We ran DFT-r2SCAN on fluorine-site oxygen in rhombohedral BaRhF6 [#166] (16.7% O substitution) and found that its a is 7.508 Å, its length of lattice vector c is 7.223 Å, its mean shortest interatomic distance from the doping site is 1.736 Å and its ΔV_atom/V_atom is 0.527 %.
We ran r2SCAN+SOC on rhombohedral Sr3Rh2Zn [#167] (remark: doubtful: the average over energy may be far from the value at the Fermi level itself, and can even change the other way) and found that its average DOS within approximately ±0.4 eV of the Fermi level is 0.441 states/eV per atom.